Simulation summary

When WMoN2(100) [Imm2] (film 4.3 angstroms in thickness) is calculated with optB88-vdW, the density of states within about 0.2 eV of the Fermi level is 0.680 states/eV per atom.
We ran DFT (LDA) on Si2CGe [P3m1] and found that its density of states within about 0.2 eV of the Fermi level is 0.262 states/eV per atom.